- vanadium nitride V<sub>3</sub>N (P6<sub>3</sub>22), on the lattice of Co3N: PBEsol (remark: without LO-TO splitting) ω<sub>max</sub>(Γ) 893 cm⁻¹
- LiNaSO4 (I-4): PBEsol+D3 (remark: without LO-TO splitting) ω<sub>max</sub>(Γ) 1077 cm⁻¹
- Ta3Pd2 (I4/mmm): PBEsol (remark: without LO-TO splitting) ω<sub>max</sub>(Γ) 187 cm⁻¹
- ordered Sc<sub>0.25</sub>Ga<sub>0.25</sub>Al<sub>0.5</sub>N (P3m1): PBEsol (remark: without LO-TO splitting) ω<sub>max</sub>(Γ) 760 cm⁻¹
- ordered ZnSe<sub>0.25</sub>Te<sub>0.75</sub> (R3m): PBEsol (remark: without LO-TO splitting) ω<sub>max</sub>(Γ) 219 cm⁻¹
- Tl<sub>3</sub>H<sub>2</sub>F (Immm), at 1.5 GPa: r²SCAN (remark: without LO-TO splitting) ω<sub>max</sub>(Γ) 500 cm⁻¹
- K<sub>6</sub>O<sub>2</sub>S (P-31m): HSE06 (remark: without LO-TO splitting) ω<sub>max</sub>(Γ) 298 cm⁻¹
- potassium scandium telluride KScTe<sub>2</sub> (P6<sub>3</sub>/mmc): MACE-MPA-0 (machine-learned potential) (remark: without LO-TO splitting) ω<sub>max</sub>(Γ) 228 cm⁻¹
- magnesium phosphide MgP<sub>2</sub> (Pna2<sub>1</sub>): PBEsol (remark: without LO-TO splitting) ω<sub>max</sub>(Γ) 463 cm⁻¹
- zinc indium selenide (ZnIn<sub>2</sub>Se<sub>4</sub>) (P-42m), +2% biaxial strain in the (001) plane: HSE06 (remark: without LO-TO splitting) ω<sub>max</sub>(Γ) 207 cm⁻¹
- Cs2YbCl4 (I4/mmm): N12 (remark: without LO-TO splitting) ω<sub>max</sub>(Γ) 231 cm⁻¹
- RuRhInSn (F-43m): optB88-vdW (remark: without LO-TO splitting) ω<sub>max</sub>(Γ) 160 cm⁻¹
- ordered Rb<sub>2</sub>S<sub>0.5</sub>Se<sub>0.5</sub> (P4/mmm), +1% biaxial strain in the (001) plane: PET-MAD-S 1.6+D3(BJ) (machine-learned potential) (remark: without LO-TO splitting) ω<sub>max</sub>(Γ) 162 cm⁻¹
- calcium zinc oxide CaZnO<sub>2</sub> (P4/mmm): PBEsol (remark: without LO-TO splitting) ω<sub>max</sub>(Γ) 559 cm⁻¹
- In<sub>6</sub>BAs<sub>7</sub> (R3m): PBEsol (remark: without LO-TO splitting) ω<sub>max</sub>(Γ) 605 cm⁻¹
- ordered Na<sub>0.5</sub>Li<sub>0.5</sub>SnF<sub>3</sub> (R3): HISS+SOC (remark: doubtful; without LO-TO splitting) ω<sub>max</sub>(Γ) 482 cm⁻¹
- rubidium lanthanum lead fluoride RbLaPbF<sub>6</sub> (P3): SevenNet-0 (machine-learned potential) (remark: without LO-TO splitting) ω<sub>max</sub>(Γ) 365 cm⁻¹
- intermetallic MoNi (P4/nmm): r²SCAN (remark: without LO-TO splitting) ω<sub>max</sub>(Γ) 234 cm⁻¹
- intermetallic Mg<sub>4</sub>PdAl (I422): LDA (remark: without LO-TO splitting) ω<sub>max</sub>(Γ) 349 cm⁻¹
- rubidium cadmium yttrium bromide RbCdYBr<sub>6</sub> (P312): PBEsol (remark: without LO-TO splitting) ω<sub>max</sub>(Γ) 202 cm⁻¹
- tetragonal CsMg₄PAs₂ (P4/mmm): PBEsol (remark: without LO-TO splitting) ω<sub>max</sub>(Γ) 317 cm⁻¹
- cesium yttrium tin chloride CsYSnCl<sub>6</sub> (P312), -2.25% biaxial strain in the (0001) plane: r²SCAN (remark: without LO-TO splitting) ω<sub>max</sub>(Γ) 256 cm⁻¹
- 2H-tungsten ditelluride, -1% uniaxial strain along [0001]: rev-vdW-DF2 (remark: without LO-TO splitting) ω<sub>max</sub>(Γ) 240 cm⁻¹
- SnCaO<sub>2</sub>S (P4mm): MACE-MPA-0 (machine-learned potential) (remark: without LO-TO splitting) ω<sub>max</sub>(Γ) 517 cm⁻¹